First-principles data

Crystal	Case	Method	Remark	Et − Ev (+2/+1), 4H-SiC [eV]
missing O atom near the interface of SiO2 with 4H-SiC(1-100)	interface 1, depth 0.4 Å into a-SiO2, 2 silicon neighbors	TASK	one site in one model; a metastable level in HSE06; the same calculation in HSE06 missed its lab check	0.09